DFT results

## Mo(110) (bare) versus β-phase Si3N4(0001) terminated by OH at 6.0 per nm² and NH at 6.0 per nm², initial uptake of MoCl5 after the inhibitor (dimethylamino)trimethylsilane (100 Pa; a full layer wherever it stays), gas-phase precursor at a pressure of 10 Pa
transition-state theory on rev-vdW-DF2//r²SCAN+rVV10 (no better than guessing on published processes) results
remark: this method missed its lab check on sticking probabilities; first steps on ideal surfaces, not a film's selectivity; the slab has a lower form; this approach missed its lab check on selectivity; uptake on Mo(110) may be too high; uptake on hydroxylated Si3N4 is rough
log₁₀ of the uptake-rate ratio of Mo(110) to hydroxylated Si3N4 at 250 °C: 20.5
log₁₀ of the uptake-rate ratio of Mo(110) to hydroxylated Si3N4 at 400 °C: 16.9
log₁₀ of the uptake-rate ratio of Mo(110) to hydroxylated Si3N4 at 550 °C: 14.6